Relaxed structures from a DFT study of N on S's site at the Zn core of the 30° Shockley partial in ZnS (F-43m)

They can include metastable forms and reference structures, such as a clean host or a free molecule. Learned potentials proposed many of the starting structures, and made any amorphous part.

The defect in the perfect supercell (NS287Zn288, net moment 1 μB), relaxed in r2SCAN:
576
Lattice="19.8046 -18.672 0 19.8046 18.672 0 0 0 15.2456" pbc="T T T"
Zn 17.606 -3.108 -0.001
Zn 19.805 0.003 -0.002
S 31.892 -3.879 1.841
Zn 18.7 -15.561 1.903
S 18.703 -13.225 1.903
S 25.303 -13.226 1.903
Zn 14.302 -12.454 1.902
Zn 20.903 -12.446 1.903
S 14.302 -10.117 1.903
S 20.905 -10.111 1.903
S 27.504 -10.112 1.903
Zn 16.503 -9.336 1.903
Zn 23.108 -9.333 1.902
Zn 29.702 -9.322 1.902
S 9.9 -7.005 1.904
S 16.503 -7 1.904
S 23.11 -6.998 1.903
S 29.706 -6.995 1.899
Zn 12.1 -6.224 1.904
Zn 18.706 -6.221 1.904
Zn 25.314 -6.22 1.9
Zn 31.912 -6.204 1.886
S 5.493 -3.892 1.903
S 12.1 -3.889 1.904
S 18.707 -3.886 1.904
S 25.336 -3.887 1.895
Zn 7.694 -3.113 1.904
Zn 14.302 -3.109 1.904
Zn 20.912 -3.111 1.904
Zn 27.559 -3.126 1.866
Zn 34.091 -3.126 1.884
S 1.09 -0.778 1.901
S 7.697 -0.779 1.903
S 14.3 -0.773 1.904
S 20.906 -0.775 1.904
S 27.518 -0.788 1.895
S 34.103 -0.781 1.898
Zn 29.735 -0.052 1.866
Zn 3.291 -0.002 1.902
Zn 9.897 0.003 1.903
Zn 16.502 0.007 1.904
Zn 23.111 -0.002 1.903
Zn 36.296 -0.004 1.901
S 3.296 2.333 1.903
S 9.899 2.337 1.903
S 16.499 2.343 1.903
S 23.105 2.334 1.904
S 29.715 2.3 1.893
S 36.306 2.334 1.903
Zn 5.496 3.112 1.903
Zn 12.098 3.122 1.902
Zn 18.701 3.118 1.904
Zn 25.309 3.105 1.903
Zn 31.907 3.097 1.899
S 25.305 5.441 1.904
S 31.907 5.436 1.902
S 12.097 5.457 1.901
S 18.698 5.452 1.904
Zn 7.698 6.228 1.903
Zn 20.9 6.227 1.904
Zn 27.507 6.213 1.903
Zn 14.292 6.252 1.897
S 14.284 8.587 1.886
S 20.898 8.561 1.904
S 27.505 8.55 1.904
Zn 23.099 9.336 1.904
Zn 29.705 9.331 1.904
Zn 16.488 9.352 1.898
S 16.486 11.683 1.895
S 23.098 11.67 1.903
Zn 25.299 12.445 1.904
Zn 18.685 12.457 1.898
S 18.673 14.789 1.887
Zn 20.877 15.559 1.897
S 19.801 -16.337 3.809
Zn 22.001 -15.56 3.809
S 15.403 -13.225 3.809
S 22.003 -13.225 3.809
Zn 17.603 -12.447 3.809
Zn 24.203 -12.447 3.809
S 11.002 -10.12 3.809
S 17.604 -10.111 3.809
S 24.203 -10.113 3.809
Zn 13.202 -9.338 3.809
Zn 19.805 -9.333 3.809
Zn 26.405 -9.334 3.808
S 13.202 -7.002 3.809
S 19.807 -6.998 3.809
S 26.407 -7.002 3.809
Zn 8.797 -6.227 3.81
Zn 15.403 -6.221 3.81
Zn 22.01 -6.221 3.808
Zn 28.611 -6.225 3.803
S 8.796 -3.892 3.81
S 15.404 -3.886 3.81
S 22.018 -3.887 3.807
S 28.614 -3.892 3.803
S 35.194 -3.883 3.805
Zn 4.386 -3.114 3.808
Zn 10.997 -3.112 3.81
Zn 17.607 -3.107 3.811
Zn 24.227 -3.116 3.8
Zn 30.82 -3.124 3.77
S 4.394 -0.78 3.808
S 10.998 -0.777 3.809
S 17.603 -0.771 3.81
S 24.214 -0.781 3.807
S 30.812 -0.787 3.803
S 37.403 -0.775 3.808
Zn 6.594 -0.001 3.809
Zn 13.198 0.006 3.809
Zn 19.806 0.003 3.811
Zn 26.421 -0.013 3.802
Zn 33.01 -0.007 3.802
Zn 39.601 0 3.808
S 6.597 2.333 3.809
S 13.198 2.341 3.808
S 19.802 2.338 3.81
S 26.411 2.324 3.806
S 33.008 2.331 3.808
Zn 8.796 3.114 3.809
Zn 15.397 3.126 3.808
Zn 22.005 3.112 3.811
Zn 28.617 3.088 3.8
Zn 35.207 3.11 3.808
S 8.797 5.447 3.809
S 22.001 5.447 3.811
S 28.61 5.429 3.806
S 15.392 5.462 3.804
Zn 10.996 6.231 3.809
Zn 17.595 6.234 3.808
Zn 24.204 6.22 3.81
Zn 30.807 6.215 3.808
S 10.996 8.563 3.808
S 17.591 8.568 3.806
S 24.201 8.556 3.81
Zn 19.793 9.343 3.808
Zn 26.403 9.329 3.811
Zn 13.194 9.351 3.804
S 13.191 11.682 3.805
S 19.791 11.677 3.806
S 26.401 11.665 3.81
Zn 21.993 12.45 3.808
Zn 15.391 12.457 3.805
S 21.988 14.784 3.804
Zn 17.588 15.562 3.804
Zn 18.701 -15.559 5.715
S 18.703 -13.224 5.715
S 25.302 -13.226 5.715
Zn 14.303 -12.449 5.715
Zn 20.903 -12.446 5.715
S 14.303 -10.113 5.715
S 20.903 -10.112 5.715
S 27.503 -10.113 5.715
Zn 16.504 -9.334 5.715
Zn 23.105 -9.334 5.715
Zn 29.703 -9.331 5.715
S 9.9 -7.006 5.715
S 16.505 -6.998 5.715
S 23.107 -7 5.715
S 29.703 -7 5.715
Zn 12.1 -6.225 5.715
Zn 18.707 -6.219 5.716
Zn 25.31 -6.224 5.715
Zn 31.901 -6.213 5.715
S 5.49 -3.892 5.715
S 12.1 -3.889 5.715
S 18.712 -3.884 5.715
S 25.316 -3.891 5.715
S 31.895 -3.882 5.715
Zn 7.691 -3.115 5.715
Zn 14.302 -3.108 5.715
Zn 20.918 -3.111 5.715
Zn 27.522 -3.119 5.715
Zn 34.096 -3.112 5.715
S 1.094 -0.777 5.715
S 7.696 -0.78 5.715
S 14.3 -0.772 5.715
S 20.91 -0.776 5.715
S 27.513 -0.784 5.714
S 34.105 -0.776 5.715
Zn 3.294 -0.001 5.715
Zn 9.896 0.001 5.715
Zn 16.501 0.01 5.715
Zn 23.115 -0.005 5.715
Zn 29.718 -0.017 5.714
Zn 36.303 -0.001 5.715
S 3.297 2.334 5.715
S 9.897 2.335 5.715
S 16.496 2.346 5.715
S 23.109 2.332 5.715
S 29.712 2.322 5.714
S 36.306 2.336 5.715
Zn 5.497 3.112 5.715
Zn 12.097 3.118 5.715
Zn 18.7 3.119 5.715
Zn 25.313 3.102 5.715
Zn 31.91 3.105 5.715
S 25.307 5.439 5.715
S 31.908 5.442 5.715
S 12.096 5.451 5.715
S 18.695 5.454 5.715
Zn 7.698 6.226 5.715
Zn 14.295 6.237 5.715
Zn 20.898 6.229 5.715
Zn 27.511 6.207 5.715
S 27.506 8.546 5.715
S 14.291 8.57 5.715
S 20.894 8.563 5.715
Zn 16.492 9.346 5.715
Zn 23.097 9.336 5.715
Zn 29.705 9.33 5.715
S 16.491 11.679 5.715
S 23.095 11.671 5.715
Zn 25.297 12.445 5.715
Zn 18.692 12.454 5.715
S 18.69 14.787 5.715
Zn 20.891 15.561 5.715
S 19.801 -16.337 7.621
Zn 22.001 -15.56 7.621
S 15.403 -13.225 7.621
S 22.003 -13.225 7.621
Zn 17.603 -12.447 7.621
Zn 24.203 -12.447 7.621
S 11.002 -10.12 7.621
S 17.604 -10.111 7.621
S 24.204 -10.113 7.621
Zn 13.202 -9.338 7.621
Zn 19.805 -9.333 7.622
Zn 26.405 -9.334 7.622
S 13.202 -7.002 7.621
S 19.807 -6.998 7.622
S 26.407 -7.001 7.622
Zn 8.797 -6.227 7.62
Zn 15.403 -6.221 7.621
Zn 22.01 -6.221 7.623
Zn 28.611 -6.224 7.627
S 8.797 -3.892 7.62
S 15.404 -3.886 7.621
S 22.018 -3.887 7.623
S 28.614 -3.892 7.626
S 35.194 -3.883 7.625
Zn 4.386 -3.114 7.622
Zn 10.997 -3.111 7.621
Zn 17.607 -3.107 7.62
Zn 24.228 -3.116 7.63
S 4.394 -0.78 7.621
S 10.998 -0.776 7.621
S 17.603 -0.771 7.62
S 24.214 -0.781 7.623
S 30.812 -0.786 7.625
S 37.403 -0.775 7.621
Zn 6.594 -0.001 7.621
Zn 13.199 0.006 7.621
Zn 19.807 0.003 7.62
Zn 26.421 -0.013 7.628
Zn 33.01 -0.007 7.627
Zn 39.601 0 7.621
S 6.597 2.333 7.621
S 13.198 2.341 7.622
S 19.802 2.338 7.62
S 26.412 2.325 7.623
S 33.008 2.332 7.621
Zn 8.797 3.114 7.621
Zn 15.397 3.127 7.623
Zn 22.006 3.112 7.619
Zn 28.618 3.088 7.629
Zn 35.206 3.111 7.622
S 8.798 5.447 7.621
S 22.001 5.447 7.619
S 28.61 5.429 7.623
S 15.392 5.462 7.626
Zn 10.996 6.232 7.622
Zn 17.595 6.235 7.622
Zn 24.204 6.22 7.619
Zn 30.807 6.215 7.622
S 10.996 8.563 7.622
S 17.591 8.568 7.624
S 24.201 8.556 7.619
Zn 19.793 9.343 7.622
Zn 26.404 9.329 7.619
Zn 13.194 9.351 7.626
S 13.191 11.682 7.625
S 19.791 11.677 7.624
S 26.402 11.665 7.62
Zn 21.993 12.45 7.622
Zn 15.391 12.457 7.625
S 21.988 14.784 7.625
Zn 17.588 15.562 7.625
Zn 30.82 -3.123 7.66
Zn 18.7 -15.561 9.527
S 18.703 -13.225 9.527
S 25.303 -13.226 9.527
Zn 14.302 -12.453 9.528
Zn 20.904 -12.446 9.527
S 14.302 -10.116 9.527
S 20.905 -10.111 9.527
S 27.504 -10.112 9.527
Zn 16.503 -9.336 9.527
Zn 23.108 -9.333 9.528
Zn 29.702 -9.321 9.529
S 9.9 -7.005 9.526
S 16.503 -7 9.527
S 23.11 -6.998 9.528
S 29.706 -6.995 9.531
Zn 12.1 -6.224 9.527
Zn 18.706 -6.221 9.527
Zn 25.315 -6.22 9.531
Zn 31.911 -6.203 9.545
S 5.493 -3.892 9.527
S 12.101 -3.889 9.526
S 18.707 -3.885 9.526
S 25.336 -3.887 9.535
Zn 7.694 -3.113 9.527
Zn 14.302 -3.108 9.526
Zn 20.912 -3.111 9.527
Zn 34.09 -3.125 9.545
S 1.09 -0.778 9.528
S 7.697 -0.779 9.527
S 14.3 -0.773 9.527
S 20.906 -0.775 9.526
S 27.518 -0.788 9.534
S 34.102 -0.78 9.531
Zn 3.291 -0.002 9.527
Zn 9.897 0.003 9.527
Zn 16.502 0.007 9.526
Zn 23.111 -0.002 9.527
Zn 36.296 -0.003 9.529
S 3.296 2.333 9.527
S 9.899 2.338 9.527
S 16.499 2.343 9.527
S 23.105 2.334 9.526
S 29.715 2.3 9.536
S 36.306 2.334 9.526
Zn 5.496 3.112 9.527
Zn 12.098 3.122 9.528
Zn 18.702 3.118 9.526
Zn 25.309 3.105 9.527
Zn 31.907 3.098 9.53
S 25.305 5.441 9.525
S 31.907 5.437 9.528
S 12.097 5.457 9.529
S 18.698 5.452 9.526
Zn 7.698 6.229 9.527
Zn 20.901 6.227 9.526
Zn 27.508 6.213 9.526
Zn 14.292 6.252 9.534
S 14.284 8.588 9.544
S 20.898 8.561 9.526
S 27.505 8.55 9.526
Zn 23.1 9.336 9.526
Zn 29.705 9.331 9.526
Zn 16.488 9.352 9.532
S 16.486 11.683 9.535
S 23.098 11.67 9.526
Zn 25.299 12.445 9.526
Zn 18.685 12.457 9.532
S 18.673 14.789 9.543
Zn 20.877 15.559 9.533
S 31.891 -3.878 9.588
Zn 27.559 -3.125 9.564
Zn 29.735 -0.052 9.563
S 19.799 -16.34 11.433
Zn 21.998 -15.561 11.433
S 15.402 -13.232 11.433
S 22.003 -13.226 11.433
Zn 17.602 -12.451 11.433
Zn 24.204 -12.445 11.433
S 11.001 -10.119 11.432
S 17.603 -10.114 11.433
S 24.208 -10.112 11.433
Zn 13.201 -9.338 11.432
Zn 19.804 -9.335 11.433
Zn 26.41 -9.329 11.436
S 13.201 -7.003 11.432
S 19.805 -7 11.433
S 26.413 -6.998 11.434
Zn 8.798 -6.226 11.432
Zn 15.403 -6.222 11.433
Zn 22.009 -6.222 11.433
S 8.798 -3.891 11.432
S 15.403 -3.887 11.432
S 22.013 -3.887 11.432
Zn 4.389 -3.113 11.432
Zn 10.998 -3.111 11.432
Zn 17.606 -3.108 11.432
Zn 24.221 -3.115 11.434
S 4.395 -0.779 11.432
S 10.999 -0.776 11.432
S 17.602 -0.773 11.432
S 24.21 -0.779 11.433
S 37.394 -0.78 11.434
Zn 6.595 0.001 11.432
Zn 13.199 0.006 11.432
Zn 19.806 0.003 11.432
Zn 26.418 -0.011 11.439
Zn 39.592 -0.004 11.434
S 6.599 2.336 11.432
S 13.199 2.341 11.433
S 19.802 2.338 11.432
S 26.408 2.328 11.432
S 33.007 2.321 11.434
Zn 8.798 3.119 11.433
Zn 15.398 3.125 11.433
Zn 22.005 3.112 11.432
Zn 28.613 3.094 11.433
Zn 35.204 3.101 11.435
S 22.002 5.447 11.431
S 28.608 5.433 11.432
S 8.8 5.453 11.433
S 15.396 5.46 11.434
Zn 10.998 6.244 11.435
Zn 17.598 6.234 11.433
Zn 24.204 6.221 11.431
Zn 30.806 6.216 11.432
S 10.998 8.576 11.435
S 17.595 8.567 11.433
S 24.202 8.556 11.431
Zn 19.796 9.342 11.432
Zn 26.403 9.331 11.432
S 19.794 11.674 11.433
S 26.402 11.666 11.432
Zn 21.994 12.449 11.433
Zn 15.367 12.475 11.435
S 21.992 14.783 11.433
Zn 28.615 -6.205 11.451
S 28.68 -3.883 11.458
S 35.141 -3.874 11.479
S 30.826 -0.853 11.458
Zn 32.995 -0.021 11.45
Zn 13.181 9.405 11.453
S 13.165 11.735 11.48
Zn 17.536 15.556 11.452
Zn 30.992 -3.249 11.727
Zn 18.689 -15.573 13.338
S 18.699 -13.234 13.338
S 25.309 -13.219 13.338
Zn 14.302 -12.453 13.338
Zn 20.899 -12.451 13.338
S 14.302 -10.117 13.338
S 20.903 -10.115 13.338
S 27.522 -10.094 13.338
Zn 16.503 -9.336 13.338
Zn 23.105 -9.335 13.338
Zn 29.722 -9.277 13.338
S 9.9 -7.005 13.338
S 16.503 -7 13.338
S 23.108 -7.001 13.338
S 29.753 -6.949 13.338
Zn 12.1 -6.224 13.338
Zn 18.705 -6.221 13.338
Zn 25.312 -6.221 13.338
Zn 31.883 -5.846 13.339
S 5.494 -3.892 13.338
S 12.1 -3.889 13.338
S 18.707 -3.886 13.338
S 25.32 -3.889 13.338
N 31.906 -3.884 13.336
Zn 33.744 -3.221 13.338
Zn 7.694 -3.113 13.338
Zn 14.302 -3.109 13.338
Zn 20.912 -3.111 13.338
Zn 27.538 -3.134 13.338
S 1.092 -0.778 13.337
S 7.698 -0.778 13.338
S 14.3 -0.773 13.338
S 20.905 -0.776 13.338
S 27.517 -0.787 13.337
S 34.078 -0.841 13.337
Zn 3.292 0 13.338
Zn 9.897 0.004 13.338
Zn 16.502 0.007 13.338
Zn 23.11 -0.002 13.338
Zn 29.735 -0.03 13.337
Zn 36.262 -0.039 13.337
S 3.299 2.335 13.338
S 9.899 2.338 13.338
S 16.499 2.342 13.338
S 23.105 2.334 13.338
S 29.711 2.314 13.337
S 36.296 2.31 13.337
Zn 5.498 3.118 13.338
Zn 12.098 3.123 13.338
Zn 18.702 3.117 13.338
Zn 25.308 3.106 13.338
Zn 31.907 3.099 13.337
S 25.304 5.442 13.338
S 31.907 5.438 13.338
S 12.098 5.457 13.338
S 18.699 5.451 13.338
Zn 7.705 6.243 13.338
Zn 14.294 6.249 13.338
Zn 20.901 6.227 13.338
Zn 27.507 6.214 13.338
S 14.292 8.582 13.338
S 20.899 8.561 13.338
S 27.505 8.551 13.338
Zn 23.1 9.336 13.338
Zn 29.704 9.331 13.338
Zn 16.492 9.357 13.338
S 16.487 11.683 13.338
S 23.099 11.67 13.338
Zn 25.3 12.446 13.338
Zn 18.683 12.453 13.338
S 18.683 14.785 13.337
Zn 20.882 15.559 13.338
Zn 30.992 -3.25 14.95
S 19.799 -16.34 15.243
Zn 21.998 -15.561 15.243
S 15.402 -13.232 15.242
S 22.003 -13.226 15.243
Zn 17.601 -12.451 15.243
Zn 24.204 -12.445 15.243
S 11.001 -10.119 15.243
S 17.603 -10.115 15.243
S 24.208 -10.112 15.243
Zn 13.201 -9.338 15.244
Zn 19.804 -9.335 15.243
Zn 26.41 -9.329 15.241
S 13.201 -7.003 15.244
S 19.805 -7 15.244
S 26.413 -6.998 15.242
Zn 8.798 -6.226 15.244
Zn 15.403 -6.222 15.244
Zn 22.009 -6.222 15.244
Zn 28.615 -6.206 15.226
S 8.798 -3.891 15.244
S 15.403 -3.887 15.244
S 22.013 -3.887 15.244
S 28.681 -3.884 15.217
S 35.141 -3.874 15.196
Zn 4.389 -3.113 15.243
Zn 10.998 -3.111 15.244
Zn 24.22 -3.115 15.242
S 30.827 -0.854 15.216
S 4.395 -0.779 15.243
S 10.999 -0.776 15.243
S 17.602 -0.773 15.244
S 24.21 -0.779 15.243
S 37.394 -0.78 15.241
Zn 6.595 0.001 15.243
Zn 13.199 0.006 15.244
Zn 26.418 -0.011 15.236
Zn 32.995 -0.021 15.224
Zn 39.592 -0.004 15.241
S 6.599 2.336 15.243
S 13.199 2.341 15.243
S 19.802 2.338 15.244
S 26.408 2.328 15.243
S 33.007 2.321 15.241
Zn 8.798 3.119 15.243
Zn 15.398 3.125 15.243
Zn 22.005 3.112 15.244
Zn 28.613 3.093 15.242
Zn 35.204 3.101 15.24
S 22.001 5.447 15.244
S 28.608 5.433 15.243
S 8.8 5.453 15.243
S 15.396 5.46 15.242
Zn 10.998 6.244 15.242
Zn 17.598 6.234 15.243
Zn 24.204 6.221 15.244
Zn 30.806 6.216 15.243
S 10.998 8.576 15.241
S 17.595 8.567 15.242
S 24.202 8.556 15.244
Zn 19.796 9.342 15.243
Zn 26.403 9.331 15.244
Zn 13.181 9.404 15.223
S 13.165 11.734 15.196
S 19.794 11.674 15.242
S 26.402 11.666 15.244
Zn 21.994 12.449 15.243
Zn 15.367 12.475 15.241
S 21.992 14.783 15.242
Zn 17.536 15.556 15.223
